{"formula": "unsupported (201) nanosheet comprising 7 cationic layers of antipolar Pbca-HfO2", "case": "clean slab, indexed to a 10.0 × 5.2 × 5.0 Å bulk cell", "xc": "r2SCAN+rVV10", "remark": "the same calculation in HSE06 missed its lab check; the k-mesh can miss a band edge", "ionisation energy (from the bulk band edge, mean of both faces) [eV]": 6.51}
{"formula": "reaction Mo(N(CH3)2)4* → Mo(N(CH3)2)3* + N(CH3)2* on Si-terminated tetragonal MoSi2(112) precovered with 3.6 N(CH3)2 per nm²", "case": "1.65 nm² of surface per periodic cell", "xc": "RPBE//rev-vdW-DF2", "remark": "DFT didn't follow the whole path; the reactant is unbound in this method, so this means little", "activation barrier from the adsorbed reactant [eV]": 6.80}